Calculations on a (11-20)-oriented In<sub>2</sub>C<sub>3</sub>N<sub>6</sub> surface (R-3c) with r²SCAN yield a surface energy of 0.59 J m⁻².